Simulation summary

Within PBE0-D3(BJ)//ωB97X-D3(BJ), the gas-phase protolysis Sc(acac)3 + CH3OH → Sc(CH3O)(acac)2 + Hacac (Hacac: acetylacetone (enol), acac: acetylacetonate) (remark: the same calculation in ωB97M-V missed its lab check on transition metals' reaction enthalpies) is found to have a ΔrH(298 K) of 67.3 kJ mol⁻¹.

the surface reaction WO2(C2H5)Cl_ads → WO2Cl_ads + C2H5_ads over W(110) was studied in rev-vdW-DF2, where its d(W–C) at the transition state for the bond being cleaved equals 2.29 angstrom, its magnitude of the imaginary vibrational wavenumber at the saddle point, slab kept rigid equals 176 cm-1, its total net Bader charge of the adsorbed species in the TS geometry equals -1.56 e and its ΔE_ZPE‡ for the forward reaction equals -0.08 eV.

ZrN in Fm-3m (in compression along [110], other stresses relaxed) was studied in GGA-PBEsol (remark: past the first instability in r2SCAN), where its σ_true (compression positive) at compressive strain ε = 22% equals 118.0 GPa, its σ_true (compression positive) at compressive strain ε = 24% equals 129.0 GPa, its σ_true (compression positive) at compressive strain ε = 26% equals 139.9 GPa, its σ_true (compression positive) at compressive strain ε = 28% equals 148.9 GPa, its σ_true (compression positive) at compressive strain ε = 29% equals 152.5 GPa and its σ_true (compression positive) at compressive strain ε = 30% equals 162.6 GPa.

Within r2SCAN ΔSCF on r2SCAN+rVV10 geometries, an O atom (in C3CoO3; bonded to C, and to Ti of the surface; O-C 1.23 Å, O-surface Ti 2.11 Å) of reacted Co(CO)3(NO) (split into C3CoO3 (on Si and Ti), N (on Si and Ti) and O (on Si and Ti)) on bare C54-TiSi2(001) (coverage 0.64 per nm²) (remark: its lab check passed, but had no case like this; the thin slab distorts; the surface is metastable, as it has a lower form; other products may be lower) is found to have an O 1s core-level binding energy (CLBE, Fermi-level reference, aligned to one measured peak) of 531.94 eV.